Computed values

CsBe4P3 (space group P4/mmm) by WC -> average volume per atom 16.7 A^3/atom
Sr3Sc2ZrO9 (space group P-3m1) by DFT (r2SCAN) -> average volume per atom 14.1 A^3/atom
Ta3V2CN4 (space group P3m1) by DFT (r2SCAN) -> average volume per atom 10.1 A^3/atom
rock-salt RbCl (space group Fm-3m) by DFT (PBEsol) -> VRH shear modulus G 8.45 GPa, aggregate Young's modulus Y (VRH) 21.69 GPa, C11 39.43 GPa, C12 5.40 GPa, C44 5.07 GPa; vs expt.: shear modulus = 7.75 GPa (rock salt, 298 K, Hill average of single-crystal elastic constants, ultrasonic pulse), Young's modulus = 21 GPa (cubic, polycrystal, 293 K), C11 = 36.24 GPa (cubic, single crystal, 300 K), C12 = 6.2 GPa (single crystal, 300 K), C44 = 4.7 GPa (single crystal, 300 K)